Relaxed structures from a DFT study of interstitial H in amorphous In-Si-Zn oxide (In:Si:Zn = 3:1:2)

They can include metastable forms and reference structures, such as a clean host or a free molecule. Learned potentials proposed many of the starting structures, and made any amorphous part.

A periodic cell (HIn30O85Si10Zn20, charge +1), relaxed in r2SCAN:
146
Lattice="12.1843 0 0 0 12.1843 0 0 0 12.1843" pbc="T T T"
Zn 9.848 10.866 0.213
In 6.541 3.707 0.377
Zn 6.708 9.587 0.524
Zn 3.522 2.273 0.746
O 10.593 6.992 0.666
O 5.813 11.359 0.745
In 3.603 8.083 0.774
In 3.647 11.38 0.787
O 0.687 2.547 0.973
O 1.508 10.91 1.114
O 1.521 8.207 1.199
O 8.421 10.042 1.258
O 10.681 0.052 1.431
In 0.557 0.528 1.394
O 5.503 2.161 1.407
O 7.329 7.54 1.357
Zn 9.185 8.168 1.609
O 8.546 1.58 1.656
O 3.654 3.892 1.912
O 2.751 0.876 1.964
O 1.359 5.416 1.963
O 10.059 4.533 2.069
O 3.844 6.576 2.12
Zn 6.547 0.728 2.185
O 3.836 9.7 2.24
O 6.889 4.465 2.35
In 12.155 7.338 2.259
In 0.02 3.806 2.418
Si 2.909 5.24 2.376
Si 9.804 0.9 2.51
O 10.707 8.889 2.565
Zn 7.088 6.36 2.816
Zn 8.367 3.265 3.032
Zn 8.073 10.663 2.992
In 1.795 10.194 3.103
O 10.711 2.082 3.179
In 5.285 3.32 3.322
Si 10.022 5.388 3.505
O 8.959 6.594 3.64
O 6.429 11.55 3.599
O 0.572 11.934 3.637
O 11.591 5.777 3.684
O 9.182 12.173 3.708
O 7.007 2.117 3.803
In 2.246 1.097 4.036
O 3.067 5.195 4.006
O 0.707 8.674 3.973
In 4.856 10.249 4.028
O 0.924 2.943 4.137
Zn 3.975 6.956 4.149
O 5.89 6.586 4.34
O 4.063 2.037 4.541
O 9.543 4.214 4.532
O 8.481 9.535 4.518
In 10.664 9.568 4.466
O 3.128 11.252 4.485
H 4.672 1.328 4.858
O 3.547 8.526 5.126
In 7.629 0.716 5.22
In 10.867 2.728 5.232
O 5.413 4.185 5.342
In 1.67 4.47 5.377
O 6.022 9.322 5.48
Si 6.018 5.657 5.664
Zn 8.876 6.901 5.709
Zn 0.091 11.982 5.687
O 10.628 7.955 5.781
In 1.486 8.17 5.78
Si 7.578 9.665 5.858
O 1.85 0.757 6.132
O 7.564 5.527 6.134
O 10.883 10.782 6.093
O 5.761 0.997 6.225
O 8.959 2.084 6.215
O 2.209 6.291 6.177
O 7.554 11.154 6.53
Zn 2.771 11.28 6.526
O 11.52 1.375 6.638
O 12.156 3.996 6.563
Zn 8.174 3.782 6.807
O 8.071 8.446 6.819
In 4.786 2.756 6.865
O 5.124 6.352 6.889
O 1.433 9.914 6.913
In 4.687 8.557 6.968
O 2.805 3.591 7.083
Si 10.902 7.598 7.336
O 10.129 6.188 7.421
In 1.129 2.213 7.517
O 0.325 7.503 7.559
O 4.165 10.594 7.651
In 5.768 11.873 7.844
O 6.479 3.653 7.928
In 2.868 5.77 8.006
Zn 10.433 10.592 7.951
In 10.114 1.707 8.195
O 9.381 3.724 8.424
In 11.335 4.793 8.429
Zn 5.981 5.464 8.498
O 3.221 7.948 8.611
O 10.414 8.601 8.552
O 5.951 8.896 8.649
O 4.873 1.546 8.714
In 1.327 8.91 8.745
O 8.257 0.988 8.879
In 7.991 8.5 8.917
O 11.317 12.12 8.937
O 8.763 10.546 8.988
O 1.736 0.84 9.067
O 11.944 2.836 9.104
O 1.179 5.384 9.215
Zn 6.708 2.325 9.282
O 4.25 5.064 9.345
O 7.294 6.422 9.414
Zn 8.625 5.02 9.645
Si 8.136 11.793 9.777
Si 0.534 12.13 9.792
Zn 3.376 1.559 9.943
O 1.051 10.57 9.945
O 6.495 11.576 9.874
In 4.488 9.137 10.002
O 10.351 5.879 10.135
O 0.684 7.591 10.589
Si 1.153 5.991 10.742
In 10.496 7.89 10.812
Si 3.871 4.817 10.922
O 8.412 8.317 10.956
O 3.267 3.321 11.117
O 6.98 2.16 11.182
In 0.076 2.78 11.178
O 8.804 12.069 11.225
O 0.346 0.617 11.266
O 2.735 5.995 11.293
Zn 5.88 0.526 11.492
O 3.153 9.637 11.49
O 3.915 0.696 11.557
O 10.244 3.022 11.601
O 0.249 4.957 11.601
In 6.981 6.8 11.57
O 11.09 9.697 11.582
O 8.057 4.952 11.681
O 5.238 5.154 11.741
O 5.432 8.302 11.746
Zn 8.892 1.737 11.84
In 0.921 9.523 11.866
In 10.171 5.041 12.149

A periodic cell (HIn30O85Si10Zn20, charge +1), relaxed in HSE06:
146
Lattice="12.1843 0 0 0 12.1843 0 0 0 12.1843" pbc="T T T"
Zn 9.847 10.867 0.215
In 6.537 3.711 0.369
Zn 6.708 9.576 0.549
O 10.592 6.99 0.664
O 5.797 11.338 0.731
Zn 3.541 2.274 0.753
In 3.588 8.096 0.819
In 3.643 11.379 0.782
O 0.65 2.529 0.967
O 1.512 10.906 1.107
O 1.507 8.21 1.213
O 8.427 10.04 1.272
O 10.685 0.055 1.445
In 0.56 0.519 1.391
O 5.51 2.171 1.408
O 7.335 7.539 1.353
Zn 9.193 8.168 1.616
O 8.56 1.585 1.66
O 2.747 0.873 1.951
O 3.66 3.891 1.958
O 1.362 5.399 1.953
O 10.114 4.536 2.062
O 3.836 6.571 2.122
Zn 6.552 0.742 2.196
O 6.899 4.45 2.338
In 12.149 7.343 2.261
O 3.83 9.71 2.251
In 0.04 3.799 2.415
Si 2.903 5.239 2.393
Si 9.809 0.905 2.52
O 10.713 8.874 2.592
Zn 7.101 6.345 2.807
Zn 8.38 3.265 3.034
Zn 8.088 10.668 3.011
In 1.785 10.206 3.101
O 10.706 2.082 3.2
In 5.301 3.315 3.324
Si 10.045 5.394 3.491
O 8.968 6.583 3.623
O 6.423 11.545 3.586
O 0.589 11.959 3.608
O 9.172 0.006 3.714
O 11.6 5.807 3.683
O 7.013 2.118 3.802
In 2.26 1.107 4.021
O 3.028 5.232 4.02
O 0.719 8.692 3.993
In 4.851 10.268 4.032
O 0.939 2.957 4.128
Zn 3.993 6.958 4.149
O 5.899 6.567 4.332
O 4.075 2.027 4.517
O 9.562 4.223 4.512
O 8.492 9.535 4.532
In 10.669 9.526 4.488
O 3.118 11.251 4.458
H 4.686 1.347 4.88
O 3.552 8.512 5.143
In 7.63 0.735 5.223
In 10.859 2.745 5.236
O 5.403 4.188 5.346
In 1.673 4.462 5.39
O 6.023 9.312 5.449
Zn 0.063 12.013 5.633
Si 6.018 5.656 5.664
Zn 8.859 6.904 5.709
O 10.593 7.936 5.805
In 1.506 8.167 5.786
Si 7.566 9.672 5.851
O 1.832 0.763 6.104
O 7.562 5.521 6.129
O 10.916 10.76 6.079
O 5.776 1.04 6.232
O 8.959 2.098 6.209
O 2.174 6.279 6.211
O 7.526 11.165 6.507
Zn 2.749 11.28 6.495
O 11.508 1.384 6.627
O 12.16 3.981 6.564
Zn 8.167 3.781 6.833
O 8.04 8.461 6.829
In 4.792 2.776 6.885
O 5.135 6.368 6.881
O 1.463 9.89 6.926
In 4.697 8.58 6.965
O 2.802 3.573 7.083
O 10.146 6.176 7.448
Si 10.893 7.593 7.356
In 1.124 2.196 7.505
O 4.201 10.612 7.54
O 0.313 7.536 7.561
In 5.753 11.892 7.828
O 6.474 3.664 7.948
Zn 10.443 10.589 7.941
In 2.848 5.769 8.02
In 10.132 1.724 8.192
O 9.394 3.729 8.43
In 11.342 4.781 8.431
Zn 5.97 5.481 8.497
O 3.215 7.945 8.618
O 10.393 8.598 8.56
O 4.868 1.551 8.708
In 1.33 8.912 8.748
O 5.918 8.9 8.678
O 8.297 1.012 8.881
In 7.967 8.526 8.919
O 11.326 12.119 8.924
O 8.758 10.56 8.964
O 1.735 0.831 9.055
O 11.949 2.828 9.099
O 1.161 5.389 9.21
Zn 6.707 2.308 9.285
O 4.234 5.07 9.341
O 7.285 6.435 9.421
Zn 8.64 5.053 9.638
O 6.514 11.621 9.834
Si 8.151 11.812 9.757
Si 0.535 12.126 9.784
Zn 3.374 1.548 9.946
O 1.045 10.564 9.949
In 4.471 9.009 10.049
O 10.361 5.886 10.149
O 0.686 7.582 10.596
Si 1.142 5.982 10.741
In 10.488 7.89 10.817
Si 3.866 4.808 10.918
O 8.409 8.318 10.94
O 3.28 3.312 11.119
O 6.975 2.159 11.191
In 0.043 2.766 11.179
O 8.81 12.065 11.211
O 0.345 0.619 11.251
O 2.723 5.974 11.281
Zn 5.88 0.505 11.48
O 3.15 9.601 11.501
O 3.918 0.682 11.556
O 10.228 3.033 11.587
O 0.245 4.938 11.59
In 7 6.801 11.575
O 11.095 9.678 11.601
O 8.057 4.962 11.69
O 5.235 5.139 11.726
Zn 8.884 1.734 11.84
O 5.419 8.257 11.781
In 0.921 9.512 11.87
In 10.173 5.043 12.147

A periodic cell (HIn30O85Si10Zn20, charge -1), relaxed in r2SCAN:
146
Lattice="12.1843 0 0 0 12.1843 0 0 0 12.1843" pbc="T T T"
In 9.817 4.918 0.323
Zn 9.793 10.719 0.296
In 6.63 3.684 0.446
Zn 6.621 9.687 0.359
Zn 3.489 2.337 0.714
O 10.466 6.933 0.748
In 3.563 8.204 0.737
O 5.764 11.439 0.697
O 0.752 2.409 0.8
In 3.613 11.48 0.796
O 1.482 11.039 1.07
O 7.29 7.267 1.346
O 1.48 8.421 1.252
O 8.269 9.913 1.251
In 0.449 0.555 1.515
O 5.383 2.349 1.537
O 2.973 4.058 1.533
O 10.635 12.104 1.523
O 8.34 1.118 1.595
Zn 9.046 8.044 1.712
O 8.125 4.317 1.822
In 0.627 4.063 1.938
O 2.871 0.915 2.041
O 4.033 6.691 1.996
Zn 6.432 0.762 2.132
O 10.816 4.699 2.235
O 3.822 9.79 2.216
Si 3.007 5.456 2.296
O 1.457 5.947 2.274
In 12.075 7.508 2.306
Si 9.618 0.697 2.539
O 10.562 8.995 2.545
H 5.803 4.784 2.565
Zn 7.228 5.945 2.73
In 1.775 10.229 3.044
Zn 7.91 10.535 2.991
O 10.289 2.021 3.2
Zn 8.594 3.17 3.291
In 5.207 3.345 3.534
Si 10.347 5.5 3.618
O 9.054 6.509 3.569
O 6.339 11.559 3.57
O 0.609 12.073 3.609
O 7 2.191 3.806
O 3.457 5.158 3.839
O 9.094 11.94 3.76
O 0.93 3.081 3.897
O 11.67 6.292 4.048
O 0.609 8.857 4.003
In 2.417 1.072 4.097
Zn 4.283 6.966 4.064
In 4.803 10.251 4.057
O 6.148 6.577 4.352
O 8.366 9.414 4.536
In 10.577 9.63 4.463
O 3.066 11.212 4.526
O 9.816 4.311 4.62
O 3.671 2.571 4.761
In 11.259 2.892 4.98
O 3.544 8.452 4.993
In 7.526 0.678 5.197
In 2.163 4.206 5.272
O 5.569 4.21 5.501
O 5.932 9.334 5.549
Zn 8.893 6.965 5.623
In 1.47 7.905 5.599
Zn 0.018 12.078 5.588
Si 6.167 5.699 5.718
O 10.553 8.06 5.859
Si 7.507 9.62 5.899
O 10.845 10.873 6.042
O 2.465 6.131 6.068
O 1.795 0.707 6.162
O 5.668 0.884 6.203
O 8.797 2.023 6.206
O 7.711 5.537 6.18
O 11.492 1.511 6.468
O 0.27 4.02 6.545
O 7.518 11.116 6.544
Zn 2.603 11.161 6.563
Zn 8.151 3.742 6.787
O 1.418 9.65 6.812
In 4.81 2.659 6.852
O 5.264 6.436 6.883
O 8.042 8.43 6.866
In 4.538 8.497 6.951
O 2.895 3.535 7.299
Si 11 7.571 7.322
O 0.404 7.17 7.371
In 1.115 2.218 7.532
O 10.102 6.274 7.586
O 4.036 10.551 7.72
In 5.707 11.787 7.837
Zn 10.474 10.558 7.897
In 10.033 1.694 7.984
O 6.473 3.61 7.99
In 2.717 5.691 8.038
O 9.411 3.731 8.346
In 11.36 4.78 8.382
Zn 5.946 5.42 8.494
O 10.944 8.693 8.543
O 3.086 7.905 8.599
O 5.843 8.917 8.613
In 1.1 8.783 8.675
O 11.334 12.146 8.738
O 4.925 1.449 8.758
O 8.297 0.929 8.917
In 7.841 8.469 8.933
O 8.807 10.443 8.941
O 1.71 0.849 9.083
O 11.865 2.807 9.072
Zn 6.749 2.283 9.318
O 1.137 5.288 9.359
O 4.231 5.25 9.388
O 7.266 6.429 9.36
Zn 8.692 5.065 9.587
Si 8.185 11.696 9.746
Si 0.467 12.118 9.718
O 0.985 10.546 9.843
O 6.539 11.473 9.849
Zn 3.359 1.628 9.902
In 4.329 9.165 9.91
O 10.43 5.722 10.272
O 0.655 7.516 10.677
Si 3.889 4.855 10.943
Si 1.139 5.925 10.879
In 10.494 7.729 10.917
O 8.418 8.265 10.915
O 3.321 3.343 11.006
In 12.044 2.711 11.136
O 0.131 0.54 11.181
O 6.948 2.089 11.235
O 8.842 11.919 11.205
Zn 5.816 0.487 11.35
O 7.964 4.909 11.445
O 2.739 6.009 11.376
O 3.874 0.758 11.54
In 6.912 6.77 11.533
O 3.101 9.715 11.464
O 11.048 9.593 11.621
O 5.409 8.382 11.668
O 10.12 2.948 11.818
O 5.247 5.126 11.797
In 0.886 9.628 11.814
Zn 8.825 1.568 11.891
O 0.357 4.878 11.851

A periodic cell (HIn30O85Si10Zn20, charge -1), relaxed in HSE06:
146
Lattice="12.1843 0 0 0 12.1843 0 0 0 12.1843" pbc="T T T"
In 9.806 4.914 0.311
Zn 9.79 10.717 0.296
In 6.614 3.677 0.435
Zn 6.623 9.662 0.411
Zn 3.514 2.335 0.715
O 5.754 11.413 0.687
O 0.688 2.401 0.82
O 10.463 6.919 0.763
In 3.546 8.22 0.803
In 3.618 11.487 0.805
O 1.494 11.049 1.053
O 7.295 7.282 1.343
O 1.472 8.459 1.298
O 8.281 9.908 1.28
In 0.443 0.545 1.509
O 5.397 2.337 1.534
O 10.631 12.103 1.538
O 8.35 1.129 1.595
O 2.963 4.035 1.552
Zn 9.062 8.041 1.734
O 8.077 4.327 1.822
In 0.606 4.05 1.949
O 2.871 0.914 2.03
O 4.012 6.674 1.994
Zn 6.445 0.756 2.139
O 10.787 4.675 2.216
O 1.434 5.937 2.187
O 3.824 9.803 2.229
Si 2.979 5.445 2.285
In 12.081 7.505 2.31
Si 9.619 0.707 2.546
H 5.725 4.766 2.576
O 10.589 8.983 2.571
Zn 7.223 5.959 2.726
In 1.763 10.23 3.029
Zn 7.933 10.542 3.023
O 10.291 2.024 3.21
Zn 8.597 3.166 3.266
In 5.221 3.326 3.54
Si 10.336 5.494 3.591
O 9.054 6.511 3.564
O 6.332 11.547 3.566
O 0.62 12.079 3.583
O 7.004 2.193 3.809
O 3.374 5.193 3.844
O 9.076 11.976 3.77
O 0.916 3.108 3.907
O 11.667 6.272 4.004
O 0.642 8.848 4.025
In 2.421 1.08 4.075
Zn 4.27 6.944 4.075
In 4.799 10.262 4.077
O 6.139 6.556 4.342
In 10.615 9.576 4.488
O 3.058 11.222 4.481
O 9.816 4.316 4.606
O 8.407 9.416 4.556
O 3.666 2.58 4.733
In 11.263 2.922 4.982
O 3.567 8.452 5.007
In 7.535 0.698 5.203
In 2.161 4.206 5.282
O 5.551 4.221 5.511
O 5.965 9.303 5.506
Zn 12.177 12.106 5.548
Zn 8.886 6.966 5.628
In 1.524 7.933 5.626
Si 6.164 5.702 5.719
O 10.551 8.02 5.874
Si 7.518 9.626 5.895
O 10.87 10.853 6.023
O 1.776 0.727 6.126
O 2.46 6.128 6.089
O 5.701 0.937 6.214
O 8.789 2.029 6.226
O 7.706 5.54 6.179
O 11.478 1.529 6.453
O 7.496 11.122 6.526
Zn 2.597 11.181 6.51
O 0.274 4.014 6.557
Zn 8.139 3.744 6.812
O 1.435 9.666 6.822
In 4.812 2.679 6.862
O 5.28 6.464 6.877
O 8.037 8.45 6.886
In 4.573 8.532 6.95
O 2.891 3.525 7.287
Si 11.025 7.571 7.338
O 0.43 7.199 7.369
In 1.108 2.21 7.519
O 4.098 10.571 7.534
O 10.141 6.278 7.636
In 5.703 11.81 7.817
Zn 10.487 10.564 7.887
In 10.043 1.716 7.979
O 6.465 3.625 8.007
In 2.699 5.687 8.042
O 9.42 3.744 8.352
In 11.364 4.765 8.397
Zn 5.938 5.439 8.494
O 10.978 8.711 8.534
O 3.08 7.915 8.601
O 4.92 1.454 8.746
In 1.105 8.812 8.67
O 5.813 8.928 8.66
O 11.346 12.151 8.724
O 8.338 0.951 8.929
In 7.821 8.492 8.945
O 8.809 10.453 8.928
O 1.713 0.845 9.062
O 11.871 2.801 9.071
Zn 6.746 2.269 9.314
O 1.123 5.3 9.346
O 4.215 5.259 9.381
O 7.252 6.449 9.373
Zn 8.7 5.098 9.586
Si 8.198 11.711 9.731
Si 0.472 12.125 9.707
O 6.556 11.511 9.806
Zn 3.361 1.611 9.904
O 0.985 10.553 9.857
In 4.327 8.976 9.991
O 10.425 5.727 10.304
O 0.651 7.5 10.704
Si 3.885 4.845 10.934
Si 1.131 5.911 10.875
In 10.499 7.72 10.949
O 8.43 8.257 10.903
O 3.334 3.333 10.998
In 12.022 2.709 11.14
O 0.136 0.558 11.161
O 6.939 2.086 11.236
O 8.837 11.908 11.199
Zn 5.82 0.462 11.342
O 7.958 4.909 11.449
O 2.73 5.985 11.363
O 3.879 0.739 11.538
In 6.936 6.764 11.545
O 3.095 9.651 11.477
O 11.061 9.574 11.649
O 5.409 8.333 11.722
O 10.101 2.955 11.8
O 0.358 4.842 11.821
O 5.246 5.112 11.78
In 0.893 9.621 11.821
Zn 8.814 1.563 11.882

A periodic cell (In30O85Si10Zn20), relaxed in r2SCAN:
145
Lattice="12.1843 0 0 0 12.1843 0 0 0 12.1843" pbc="T T T"
In 10.183 5.05 0.057
Zn 9.869 10.847 0.291
Zn 6.653 9.646 0.447
In 6.583 3.688 0.498
Zn 3.481 2.318 0.716
O 10.567 7.066 0.681
In 3.599 8.184 0.735
O 5.781 11.43 0.74
O 0.642 2.45 0.849
In 3.626 11.457 0.804
O 1.516 8.318 1.135
O 1.482 10.998 1.125
O 8.351 10.017 1.222
O 2.929 4.062 1.387
O 7.285 7.509 1.354
O 10.644 0.078 1.52
In 0.508 0.564 1.575
O 8.324 1.262 1.579
O 5.324 2.356 1.607
Zn 9.143 8.164 1.619
O 2.809 0.906 2.043
In 0.562 4.1 2.003
O 4.082 6.644 1.979
O 10.633 4.692 2.121
Zn 6.445 0.739 2.182
Si 3.063 5.393 2.235
O 3.823 9.764 2.229
In 12.132 7.547 2.277
O 1.53 5.907 2.412
Si 9.594 0.816 2.537
O 7.037 4.372 2.486
O 10.642 9.07 2.529
Zn 7.192 6.285 2.798
Zn 7.973 10.545 2.992
In 1.823 10.254 3.101
O 10.195 2.143 3.248
Zn 8.449 3.254 3.459
Si 10.277 5.535 3.515
O 9.042 6.603 3.522
In 5.306 3.309 3.561
O 6.368 11.491 3.582
O 3.656 4.962 3.716
O 9.104 12.002 3.731
O 0.641 12.062 3.66
O 6.986 2.046 3.858
O 0.884 3.107 3.909
O 11.643 6.256 3.906
O 0.673 8.825 3.973
In 2.471 1.027 4.135
Zn 4.174 6.856 4.145
In 4.852 10.182 4.061
O 6.07 6.572 4.381
In 10.616 9.644 4.462
O 9.764 4.389 4.577
O 8.417 9.429 4.55
O 3.14 11.196 4.564
O 3.707 2.529 4.789
In 11.193 2.942 5.027
O 3.588 8.443 5.007
In 2.204 4.155 5.217
In 7.598 0.632 5.26
O 5.633 4.173 5.496
In 1.521 7.92 5.593
O 5.989 9.308 5.587
Zn 0.035 12.082 5.627
Si 6.185 5.68 5.733
Zn 8.975 6.928 5.66
O 10.645 8.043 5.821
O 2.529 6.098 5.94
Si 7.565 9.603 5.921
O 10.851 10.875 6.055
O 1.823 0.688 6.19
O 5.728 0.865 6.247
O 8.855 2.082 6.201
O 7.732 5.545 6.178
O 11.51 1.524 6.478
O 0.265 4.037 6.552
O 7.578 11.091 6.585
Zn 2.656 11.158 6.608
O 1.441 9.662 6.797
In 4.823 2.632 6.859
Zn 8.143 3.755 6.86
O 5.275 6.391 6.906
O 8.123 8.414 6.886
In 4.593 8.472 6.967
O 2.902 3.545 7.265
O 0.479 7.156 7.348
Si 11.07 7.552 7.29
In 1.134 2.225 7.525
O 10.162 6.253 7.514
O 4.075 10.522 7.787
Zn 10.481 10.549 7.908
In 5.74 11.777 7.871
In 10.057 1.692 8.009
O 6.47 3.607 8.01
In 2.701 5.682 7.974
O 9.401 3.727 8.424
In 11.363 4.762 8.38
Zn 5.929 5.412 8.54
O 10.981 8.662 8.524
O 3.12 7.88 8.562
O 5.88 8.847 8.634
In 1.157 8.779 8.659
O 4.931 1.438 8.769
O 11.36 12.135 8.753
O 8.29 0.915 8.882
In 7.866 8.424 8.946
O 8.841 10.423 8.989
O 1.735 0.852 9.074
O 11.887 2.797 9.07
Zn 6.734 2.263 9.329
O 1.135 5.292 9.347
O 4.195 5.237 9.361
O 7.278 6.34 9.463
Zn 8.67 4.995 9.707
Si 0.515 12.094 9.704
O 1.049 10.534 9.815
Si 8.212 11.7 9.756
Zn 3.376 1.607 9.919
In 4.355 9.181 9.906
O 6.566 11.468 9.879
O 10.411 5.822 10.204
O 0.674 7.555 10.607
In 10.536 7.875 10.827
Si 3.872 4.837 10.916
Si 1.147 5.968 10.851
O 8.445 8.251 10.915
O 3.297 3.328 10.97
In 12.083 2.605 11.123
O 0.217 0.491 11.191
O 8.882 12.001 11.192
O 6.934 2.133 11.257
Zn 5.855 0.472 11.393
O 2.736 6.003 11.361
O 3.143 9.744 11.472
O 3.904 0.764 11.575
In 6.936 6.78 11.591
O 11.093 9.714 11.571
O 10.141 3.013 11.659
O 5.421 8.373 11.668
O 8.072 4.955 11.782
O 5.255 5.102 11.752
In 0.931 9.646 11.805
Zn 8.839 1.65 11.87
O 0.303 4.982 11.855

A periodic cell (HIn30O85Si10Zn20, charge +1), relaxed in r2SCAN:
146
Lattice="12.1843 0 0 0 12.1843 0 0 0 12.1843" pbc="T T T"
In 10.055 5.013 0.031
Zn 9.863 10.865 0.27
In 6.366 3.677 0.362
Zn 6.737 9.538 0.474
Zn 3.465 2.253 0.697
O 10.539 6.968 0.699
O 5.8 11.322 0.656
In 3.636 8.174 0.753
In 3.615 11.411 0.782
O 0.694 2.555 1.003
O 1.487 10.95 1.139
O 1.551 8.264 1.164
O 7.305 7.532 1.323
O 8.405 10.037 1.286
O 10.642 0.1 1.483
In 0.535 0.555 1.518
O 5.469 2.125 1.578
O 3.656 3.982 1.593
O 8.416 1.512 1.715
Zn 9.16 8.147 1.671
Zn 6.445 0.528 1.972
O 2.791 0.893 2.01
O 1.482 5.564 2.011
O 9.578 4.546 2.114
O 3.985 6.663 2.054
Si 3.054 5.323 2.226
In 12.161 7.395 2.182
O 3.866 9.769 2.249
O 6.638 4.489 2.325
In 0.192 3.927 2.406
Si 9.764 0.953 2.56
O 10.708 8.924 2.563
Zn 8.223 3.289 2.705
Zn 7.058 6.351 2.789
Zn 8.123 10.664 3.031
In 1.828 10.191 3.118
O 10.621 2.184 3.175
In 5.042 3.377 3.337
O 11.501 5.706 3.327
Si 9.905 5.391 3.492
O 6.468 11.611 3.58
O 0.629 11.972 3.647
O 8.924 6.667 3.67
O 9.179 0.024 3.765
O 3.389 5.084 3.824
O 0.745 8.635 3.938
In 2.391 1.049 4.122
O 7.111 2.414 4.065
O 0.877 2.973 4.135
In 4.907 10.281 4.062
Zn 4.078 6.915 4.15
O 5.987 6.615 4.384
In 10.719 9.531 4.487
O 3.154 11.225 4.534
O 8.524 9.538 4.551
O 3.706 2.519 4.726
H 6.994 3.064 4.782
O 9.702 4.434 4.771
O 3.601 8.511 5.065
In 10.987 2.88 5.223
In 7.714 0.678 5.272
In 2.13 4.168 5.313
O 5.609 4.175 5.374
O 6.067 9.348 5.533
Zn 0.05 12.055 5.638
Si 6.114 5.686 5.707
In 1.571 8.012 5.701
Zn 8.978 6.865 5.759
O 10.767 7.889 5.768
Si 7.638 9.65 5.904
O 2.436 6.136 5.994
O 10.88 10.813 6.056
O 1.83 0.709 6.187
O 5.846 0.947 6.208
O 8.967 2.114 6.243
O 7.636 5.568 6.239
O 11.517 1.435 6.599
O 0.169 4.022 6.629
O 7.624 11.132 6.587
Zn 2.685 11.203 6.588
In 4.8 2.656 6.783
O 1.401 9.761 6.84
Zn 8.193 3.801 6.87
O 5.181 6.375 6.883
In 4.656 8.51 6.949
O 8.193 8.457 6.868
O 2.879 3.54 7.253
Si 11.089 7.55 7.318
O 0.502 7.206 7.447
In 1.118 2.22 7.558
O 10.146 6.275 7.557
O 4.128 10.552 7.689
In 5.767 11.814 7.81
Zn 10.495 10.586 7.928
O 6.456 3.617 7.953
In 2.666 5.757 7.988
In 10.106 1.7 8.158
In 11.336 4.761 8.436
O 9.386 3.73 8.46
Zn 5.889 5.415 8.507
O 10.946 8.693 8.513
O 3.115 7.944 8.579
O 5.898 8.868 8.624
O 4.905 1.451 8.708
In 1.147 8.853 8.704
O 8.291 0.932 8.904
In 7.888 8.45 8.935
O 11.325 12.13 8.911
O 8.853 10.446 9.022
O 1.728 0.845 9.092
O 11.881 2.795 9.152
Zn 6.71 2.27 9.271
O 4.137 5.193 9.319
O 1.114 5.3 9.328
O 7.232 6.386 9.41
Zn 8.594 5.024 9.658
O 6.546 11.472 9.827
Si 8.191 11.714 9.768
Si 0.521 12.133 9.801
Zn 3.38 1.592 9.896
In 4.382 9.144 9.925
O 1.039 10.564 9.914
O 10.316 5.842 10.205
O 0.627 7.547 10.635
Si 1.087 5.951 10.837
Si 3.809 4.837 10.877
In 10.499 7.859 10.854
O 8.408 8.272 10.932
O 3.268 3.312 11.02
O 6.897 2.107 11.209
In 12.169 2.742 11.222
O 8.795 12.021 11.244
Zn 5.829 0.424 11.323
O 0.311 0.593 11.288
O 2.669 5.959 11.366
O 3.15 9.71 11.484
O 3.9 0.725 11.552
In 6.919 6.756 11.553
O 11.08 9.673 11.633
O 10.178 2.977 11.746
O 0.188 4.932 11.734
O 7.963 4.889 11.685
O 5.204 5.169 11.653
O 5.42 8.327 11.668
Zn 8.803 1.696 11.846
In 0.927 9.583 11.845
